crystal & space group & system & method & result \\
\hline
Sc2Pd & Fd-3m, cubic & (1 1 1) slab & the study of adsorption in BEEF-vdW (on RPBE's structures) & BEEF-vdW ensemble spread of the O* binding energy 0.38 eV; BEEF-vdW ensemble spread in ΔE_ads(CO) 0.25 eV; BEEF-vdW error estimate for the adsorption energy of O relative to that of CO 0.36 eV \\
Mn2CoGa & Imm2, orthorhombic & (0 0 1) slab & the study of adsorption in BEEF-vdW (on RPBE's structures) & BEEF-vdW ensemble spread of the O* binding energy 0.26 eV; BEEF-vdW ensemble spread of the N* binding energy 0.32 eV; spread of the difference between the N* and O* binding energies across the BEEF-vdW ensemble 0.30 eV \\
MnCo & Pm-3m & (110) surface & the study of adsorption in BEEF-vdW (on RPBE's structures) & BEEF-vdW ensemble spread of the O* binding energy 0.22 eV \\
CaNbN2 & R-3m, rhombohedral & (10-14) slab & the study of adsorption in BEEF-vdW (on RPBE's structures) & BEEF-vdW ensemble spread of the O* binding energy 0.33 eV \\
Hf5Pt & P4/mmm, tetragonal & (0 0 1) slab & the study of adsorption in BEEF-vdW (on RPBE's structures) & BEEF-vdW ensemble spread of the O* binding energy 0.36 eV \\
Nb3Se4 & P63/m, hexagonal & (0001) slab, slab: large & the study of adsorption in BEEF-vdW (on RPBE's structures) & BEEF-vdW ensemble spread of the O* binding energy 0.27 eV \\
AlTi3N2 & P63/mmc, hexagonal & (0001) slab, slab: large & the study of adsorption in BEEF-vdW (on RPBE's structures) & BEEF-vdW ensemble spread of the O* binding energy 0.41 eV \\
Ta3Al2C & P4132, cubic & (1 1 0) slab & the study of adsorption in BEEF-vdW (on RPBE's structures) & BEEF-vdW ensemble spread of the O* binding energy 0.23 eV \\
C14 ZrOs2 & - & (10-12) slab & the study of adsorption in BEEF-vdW (on RPBE's structures) & BEEF-vdW ensemble spread of the O* binding energy 0.31 eV; BEEF-vdW ensemble spread of the N* binding energy 0.35 eV; spread of the difference between the N* and O* binding energies across the BEEF-vdW ensemble 0.30 eV \\
LiIrSn4 & I4/mcm, tetragonal & (0 0 1) slab, slab: large & the study of adsorption in BEEF-vdW (on RPBE's structures) & BEEF-vdW ensemble spread of the O* binding energy 0.34 eV \\
Sc5Sb4Te & Immm & (010) surface & the study of adsorption in BEEF-vdW (on RPBE's structures) & BEEF-vdW ensemble spread of the O* binding energy 0.33 eV \\
Hf4NbN4 & I4/m, tetragonal & (0 0 1) slab & the study of adsorption in BEEF-vdW (on RPBE's structures) & BEEF-vdW ensemble spread of the O* binding energy 0.44 eV \\
BaCrN2 & P4/nmm & (001) surface, slab: large & the study of adsorption in BEEF-vdW (on RPBE's structures) & BEEF-vdW ensemble spread of the O* binding energy 0.26 eV \\
Th4PdAg & I422, tetragonal & (2 1 1) slab & the study of adsorption in BEEF-vdW (on RPBE's structures) & BEEF-vdW ensemble spread of the O* binding energy 0.38 eV; BEEF-vdW ensemble spread in ΔE_ads(OOH) 0.32 eV; BEEF-vdW error estimate for the adsorption energy of O relative to that of OOH 0.23 eV \\
Zr8N5 & P-4m2 & (100) surface & the study of adsorption in BEEF-vdW (on RPBE's structures) & BEEF-vdW ensemble spread of the O* binding energy 0.41 eV \\
Mn4FeGe3 & P-31m, trigonal & (0001) slab & the study of adsorption in BEEF-vdW (on RPBE's structures) & BEEF-vdW ensemble spread of the O* binding energy 0.25 eV \\